DFT results

Compound & Symmetry & System & Functional & Remark & Result \\
\hline
monoclinic Y$_{5}$Se$_{6}$ & C2/m & - & r2SCAN & - & elongation of the equilibrium crystal habit 1; flatness of the Wulff construction 1.01; Wulff area ratio A$_{hkl}$/A$_{total}$ for the dominant form 66 %; area-averaged γ of the equilibrium crystal shape (ECS) 0.544 J/m^2; nanoparticle formation energy (size 5 nm) -2.015 eV atom⁻¹; ECS sphericity 0.81 \\
rhombohedral LaKTe$_{2}$ & R$\bar{3}$m & (10$\bar{1}$4) surface plane & HSE06, as a correction to r2SCAN+rVV10 & about 0.5 eV less on a face of like energy & HSE06 ionization potential 5.11 eV; depth of the HSE06 conduction band minimum below the vacuum level 2.91 eV \\